Simulation summary

With transition-state theory on r2SCAN-D4//PBE0-D3(BJ), we obtain for the gas-phase reaction In(NEt2)3 → In(NHEt)(NEt2)2 + C2H4 (remark: not checked against measurements) a log10 of the high-pressure-limit rate constant in s⁻¹ at 200 °C of -12.6, a log10 of the high-pressure-limit rate constant in s⁻¹ at 300 °C of -8.0 and a log10 of the high-pressure-limit rate constant in s⁻¹ at 400 °C of -4.8. Calculations on the gas-phase reaction GaMe2(NEtMe) → GaMe2(NHMe) + C2H4 with transition-state theory on PBE0-D3(BJ) (remark: not checked against measurements) yield a log10 of the high-pressure-limit rate constant in s⁻¹ at 200 °C of -17.4, a log10 of the high-pressure-limit rate constant in s⁻¹ at 300 °C of -12.0 and a log10 of the high-pressure-limit rate constant in s⁻¹ at 400 °C of -8.2. Calculations on the gas-phase reaction AlH2(NEtMe) → AlH + HNEtMe with transition-state theory on ωB97M-V//PBE0-D3(BJ) (remark: not checked against measurements; the program warned about an electronic state) yield a log10 of the high-pressure-limit rate constant in s⁻¹ at 200 °C of -18.7, a log10 of the high-pressure-limit rate constant in s⁻¹ at 300 °C of -13.1 and a log10 of the high-pressure-limit rate constant in s⁻¹ at 400 °C of -9.2. Calculations on the gas-phase reaction Mo(OMe)5 → MoH(OMe)4 + HCHO with transition-state theory on ωB97M(2)//PBE0-D3(BJ) (remark: not checked against measurements; the saddle lies below the separated products) yield a log10 of the high-pressure-limit rate constant in s⁻¹ at 200 °C of -8.1, a log10 of the high-pressure-limit rate constant in s⁻¹ at 300 °C of -4.3 and a log10 of the high-pressure-limit rate constant in s⁻¹ at 400 °C of -1.7. With transition-state theory on ωB97M-V//PBE0-D3(BJ), we obtain for the gas-phase reaction AsH2(nPr) → AsH + C3H8 (remark: not checked against measurements; the products need a change of spin) a log10 of the high-pressure-limit rate constant in s⁻¹ at 200 °C of -8.8, a log10 of the high-pressure-limit rate constant in s⁻¹ at 300 °C of -4.9 and a log10 of the high-pressure-limit rate constant in s⁻¹ at 400 °C of -2.2. Calculations on the gas-phase reaction ZnMe(NHEt) → ZnMe(NH2) + C2H4 with transition-state theory on r2SCAN-D4//PBE0-D3(BJ) (remark: not checked against measurements) yield a log10 of the high-pressure-limit rate constant in s⁻¹ at 200 °C of -14.6, a log10 of the high-pressure-limit rate constant in s⁻¹ at 300 °C of -9.7 and a log10 of the high-pressure-limit rate constant in s⁻¹ at 400 °C of -6.2. With transition-state theory on PBE0-D3(BJ), we obtain for the gas-phase reaction Zr(OtBu)4 → Zr(OH)(OtBu)3 + Me2C=CH2 (remark: not checked against measurements) a log10 of the high-pressure-limit rate constant in s⁻¹ at 200 °C of -14.9, a log10 of the high-pressure-limit rate constant in s⁻¹ at 300 °C of -10.0 and a log10 of the high-pressure-limit rate constant in s⁻¹ at 400 °C of -6.6. With transition-state theory on r2SCAN-D4//PBE0-D3(BJ), we obtain for the gas-phase reaction BiH2(NHMe) → BiH3 + HN=CH2 (remark: not checked against measurements) a log10 of the high-pressure-limit rate constant in s⁻¹ at 200 °C of -16.9, a log10 of the high-pressure-limit rate constant in s⁻¹ at 300 °C of -11.6 and a log10 of the high-pressure-limit rate constant in s⁻¹ at 400 °C of -7.9. Calculations on the gas-phase reaction AlH2(NMe2) → AlH3 + MeN=CH2 with transition-state theory on ωB97M(2)//PBE0-D3(BJ) (remark: not checked against measurements; the saddle lies below the separated products) yield a log10 of the high-pressure-limit rate constant in s⁻¹ at 200 °C of -4.9, a log10 of the high-pressure-limit rate constant in s⁻¹ at 300 °C of -1.7 and a log10 of the high-pressure-limit rate constant in s⁻¹ at 400 °C of 0.6. With transition-state theory on ωB97M-V//PBE0-D3(BJ), we obtain for the gas-phase reaction GaMe2(StBu) → GaMe2(SH) + Me2C=CH2 (remark: not checked against measurements) a log10 of the high-pressure-limit rate constant in s⁻¹ at 200 °C of -12.6, a log10 of the high-pressure-limit rate constant in s⁻¹ at 300 °C of -7.9 and a log10 of the high-pressure-limit rate constant in s⁻¹ at 400 °C of -4.5. Calculations on the gas-phase reaction GaH2(iPr) → GaH + C3H8 with transition-state theory on ωB97M-V//PBE0-D3(BJ) (remark: not checked against measurements) yield a log10 of the high-pressure-limit rate constant in s⁻¹ at 200 °C of -12.9, a log10 of the high-pressure-limit rate constant in s⁻¹ at 300 °C of -8.4 and a log10 of the high-pressure-limit rate constant in s⁻¹ at 400 °C of -5.2. With transition-state theory on CCSD(T)//PBE0-D3(BJ), we obtain for the gas-phase reaction Te(NHMe)2 → TeH(NHMe) + HN=CH2 (remark: not checked against measurements) a log10 of the high-pressure-limit rate constant in s⁻¹ at 200 °C of -8.4, a log10 of the high-pressure-limit rate constant in s⁻¹ at 300 °C of -4.6 and a log10 of the high-pressure-limit rate constant in s⁻¹ at 400 °C of -1.9. With transition-state theory on PBE0-D3(BJ), we obtain for the gas-phase reaction Mo(OEt)6 → Mo(OH)(OEt)5 + C2H4 (remark: not checked against measurements) a log10 of the high-pressure-limit rate constant in s⁻¹ at 200 °C of -14.3, a log10 of the high-pressure-limit rate constant in s⁻¹ at 300 °C of -9.4 and a log10 of the high-pressure-limit rate constant in s⁻¹ at 400 °C of -5.9. Calculations on the gas-phase reaction Si(nPr)Cl3 → SiHCl3 + propene with transition-state theory on CCSD(T)//PBE0-D3(BJ) (remark: not checked against measurements) yield a log10 of the high-pressure-limit rate constant in s⁻¹ at 200 °C of -23.2, a log10 of the high-pressure-limit rate constant in s⁻¹ at 300 °C of -16.8 and a log10 of the high-pressure-limit rate constant in s⁻¹ at 400 °C of -12.3. With transition-state theory on r2SCAN-D4//PBE0-D3(BJ), we obtain for the gas-phase reaction Ti(iPr)(NMe2)3 → TiH(NMe2)3 + propene (remark: not checked against measurements) a log10 of the high-pressure-limit rate constant in s⁻¹ at 200 °C of -3.2, a log10 of the high-pressure-limit rate constant in s⁻¹ at 300 °C of -0.4 and a log10 of the high-pressure-limit rate constant in s⁻¹ at 400 °C of 1.6. Calculations on the gas-phase reaction Sr(OiPr)2 → SrH(OiPr) + Me2CO with transition-state theory on ωB97M-V (remark: not checked against measurements; the saddle lies below the separated products) yield a log10 of the high-pressure-limit rate constant in s⁻¹ at 200 °C of -3.0, a log10 of the high-pressure-limit rate constant in s⁻¹ at 300 °C of 0.9 and a log10 of the high-pressure-limit rate constant in s⁻¹ at 400 °C of 3.7. With transition-state theory on ωB97M-V//PBE0-D3(BJ), we obtain for the gas-phase reaction SiMe2(NMe2)2 → SiHMe2(NMe2) + MeN=CH2 (remark: not checked against measurements) a log10 of the high-pressure-limit rate constant in s⁻¹ at 200 °C of -23.6, a log10 of the high-pressure-limit rate constant in s⁻¹ at 300 °C of -17.2 and a log10 of the high-pressure-limit rate constant in s⁻¹ at 400 °C of -12.7. With transition-state theory on PBE0-D3(BJ), we obtain for the gas-phase reaction Ta(OEt)5 → Ta(OH)(OEt)4 + C2H4 (remark: not checked against measurements) a log10 of the high-pressure-limit rate constant in s⁻¹ at 200 °C of -15.0, a log10 of the high-pressure-limit rate constant in s⁻¹ at 300 °C of -10.0 and a log10 of the high-pressure-limit rate constant in s⁻¹ at 400 °C of -6.4. Calculations on the gas-phase reaction SiEt(OMe)3 → SiH(OMe)3 + C2H4 with transition-state theory on r2SCAN-D4//PBE0-D3(BJ) (remark: not checked against measurements) yield a log10 of the high-pressure-limit rate constant in s⁻¹ at 200 °C of -24.3, a log10 of the high-pressure-limit rate constant in s⁻¹ at 300 °C of -17.8 and a log10 of the high-pressure-limit rate constant in s⁻¹ at 400 °C of -13.3. Calculations on the gas-phase reaction BiH2(NH2) → BiH + NH3 with transition-state theory on r2SCAN-D4//PBE0-D3(BJ) (remark: not checked against measurements; the products need a change of spin) yield a log10 of the high-pressure-limit rate constant in s⁻¹ at 200 °C of -2.8, a log10 of the high-pressure-limit rate constant in s⁻¹ at 300 °C of 0.0 and a log10 of the high-pressure-limit rate constant in s⁻¹ at 400 °C of 2.0. With transition-state theory on PBE0-D3(BJ), we obtain for the gas-phase reaction ZrCl3(NiPr2) → ZrCl3(NHiPr) + propene (remark: not checked against measurements) a log10 of the high-pressure-limit rate constant in s⁻¹ at 200 °C of -15.6, a log10 of the high-pressure-limit rate constant in s⁻¹ at 300 °C of -10.4 and a log10 of the high-pressure-limit rate constant in s⁻¹ at 400 °C of -6.7. Calculations on the gas-phase reaction BCl2(OEt) → BHCl2 + MeCHO with transition-state theory on CCSD(T)//PBE0-D3(BJ) (remark: not checked against measurements) yield a log10 of the high-pressure-limit rate constant in s⁻¹ at 200 °C of -14.0, a log10 of the high-pressure-limit rate constant in s⁻¹ at 300 °C of -9.2 and a log10 of the high-pressure-limit rate constant in s⁻¹ at 400 °C of -5.8. With transition-state theory on PBE0-D3(BJ), we obtain for the gas-phase reaction GaH2(NMe2) → GaH3 + MeN=CH2 (remark: not checked against measurements) a log10 of the high-pressure-limit rate constant in s⁻¹ at 200 °C of -4.3, a log10 of the high-pressure-limit rate constant in s⁻¹ at 300 °C of -1.2 and a log10 of the high-pressure-limit rate constant in s⁻¹ at 400 °C of 1.0. Calculations on the gas-phase reaction SbH2(OtBu) → SbH2(OH) + Me2C=CH2 with transition-state theory on ωB97M(2)//PBE0-D3(BJ) (remark: not checked against measurements) yield a log10 of the high-pressure-limit rate constant in s⁻¹ at 200 °C of -12.4, a log10 of the high-pressure-limit rate constant in s⁻¹ at 300 °C of -7.8 and a log10 of the high-pressure-limit rate constant in s⁻¹ at 400 °C of -4.6. Calculations on the gas-phase reaction GaMe2(O2CH) → GaHMe2 + CO2 with transition-state theory on PBE0-D3(BJ) (remark: not checked against measurements) yield a log10 of the high-pressure-limit rate constant in s⁻¹ at 200 °C of -2.2, a log10 of the high-pressure-limit rate constant in s⁻¹ at 300 °C of 0.5 and a log10 of the high-pressure-limit rate constant in s⁻¹ at 400 °C of 2.5. With transition-state theory on CCSD(T)//PBE0-D3(BJ), we obtain for the gas-phase reaction Te(NMe2)2 → TeH(NMe2) + MeN=CH2 (remark: not checked against measurements) a log10 of the high-pressure-limit rate constant in s⁻¹ at 200 °C of -7.0, a log10 of the high-pressure-limit rate constant in s⁻¹ at 300 °C of -3.3 and a log10 of the high-pressure-limit rate constant in s⁻¹ at 400 °C of -0.7. With transition-state theory on ωB97M(2)//PBE0-D3(BJ), we obtain for the gas-phase reaction Lu(OtBu)3 → Lu(OH)(OtBu)2 + Me2C=CH2 (remark: not checked against measurements) a log10 of the high-pressure-limit rate constant in s⁻¹ at 200 °C of -17.5, a log10 of the high-pressure-limit rate constant in s⁻¹ at 300 °C of -12.2 and a log10 of the high-pressure-limit rate constant in s⁻¹ at 400 °C of -8.4. Calculations on the gas-phase reaction GeH3(OEt) → GeH2 + EtOH with transition-state theory on ωB97M(2)//PBE0-D3(BJ) (remark: not checked against measurements) yield a log10 of the high-pressure-limit rate constant in s⁻¹ at 200 °C of -12.9, a log10 of the high-pressure-limit rate constant in s⁻¹ at 300 °C of -8.3 and a log10 of the high-pressure-limit rate constant in s⁻¹ at 400 °C of -5.0. With transition-state theory on PBE0-D3(BJ), we obtain for the gas-phase reaction In(NHMe)3 → InH(NHMe)2 + HN=CH2 (remark: not checked against measurements) a log10 of the high-pressure-limit rate constant in s⁻¹ at 200 °C of -5.3, a log10 of the high-pressure-limit rate constant in s⁻¹ at 300 °C of -2.1 and a log10 of the high-pressure-limit rate constant in s⁻¹ at 400 °C of 0.2. With transition-state theory on ωB97M(2)//ωB97M-V, we obtain for the gas-phase reaction BMe2(nPr) → BHMe2 + propene (remark: not checked against measurements) a log10 of the high-pressure-limit rate constant in s⁻¹ at 200 °C of -2.9, a log10 of the high-pressure-limit rate constant in s⁻¹ at 300 °C of -0.2 and a log10 of the high-pressure-limit rate constant in s⁻¹ at 400 °C of 1.7. Calculations on the gas-phase reaction MoO2HCl → MoO2 + HCl with transition-state theory on ωB97M-V//PBE0-D3(BJ) (remark: not checked against measurements; the saddle lies below the separated products; spin-contaminated; the products need a change of spin) yield a log10 of the high-pressure-limit rate constant in s⁻¹ at 200 °C of -15.5, a log10 of the high-pressure-limit rate constant in s⁻¹ at 300 °C of -9.8 and a log10 of the high-pressure-limit rate constant in s⁻¹ at 400 °C of -5.8. Calculations on the gas-phase reaction Pb(OMe)4 → PbH(OMe)3 + HCHO with transition-state theory on ωB97M-V//PBE0-D3(BJ) (remark: not checked against measurements) yield a log10 of the high-pressure-limit rate constant in s⁻¹ at 200 °C of -8.3, a log10 of the high-pressure-limit rate constant in s⁻¹ at 300 °C of -4.5 and a log10 of the high-pressure-limit rate constant in s⁻¹ at 400 °C of -1.8.